{"compound": "Al4AgCoRh2", "space_group": "R-3m, rhombohedral", "method": "HSE", "formation energy [eV atom⁻¹]": -0.70}
{"compound": "IrNi5Cu4", "space_group": "P4/mmm", "method": "GGA-PBEsol", "formation energy [eV atom⁻¹]": 0.05}
{"compound": "Al2CoTi", "space_group": "P4/mmm, tetragonal", "method": "MACE-MPA-0 (machine-learned potential)", "formation energy [eV atom⁻¹]": -0.49}
{"compound": "SnAg2BaSi", "space_group": "I4mm, tetragonal", "method": "r2SCAN-L", "formation energy [eV atom⁻¹]": -0.30}
{"compound": "Ni4SnSi3", "space_group": "Cmm2", "method": "OFR2", "formation energy [eV atom⁻¹]": -0.21}
{"compound": "ordered Nb0.5Ta0.5TiO4", "space_group": "C222, orthorhombic", "method": "r²SCAN", "formation energy [eV atom⁻¹]": -3.10}
{"compound": "MgRbCsI4", "space_group": "Cmmm, orthorhombic", "method": "WC", "remark": "doubtful: it includes the strain energy of another functional's geometry", "formation energy [eV atom⁻¹]": -1.48}
{"compound": "Mg6NAsBi2", "space_group": "Fm-3m", "method": "MACE-MPA-0 (machine-learned potential)", "formation energy [eV atom⁻¹]": -0.41}
{"compound": "ZrLaNO2", "space_group": "I212121, orthorhombic", "method": "r²SCAN", "formation energy [eV atom⁻¹]": -3.12}
{"compound": "LiNa2AsSe4", "space_group": "I-4, tetragonal", "method": "GGA-PBEsol", "formation energy [eV atom⁻¹]": -0.67}
{"compound": "PdCu2Cr", "space_group": "Fm-3m, cubic", "method": "r²SCAN", "remark": "not the ground state", "formation energy [eV atom⁻¹]": 0.03}
{"compound": "AlRu4", "space_group": "I4/m, tetragonal", "method": "PET-OMat-S (machine-learned potential)", "formation energy [eV atom⁻¹]": -0.08}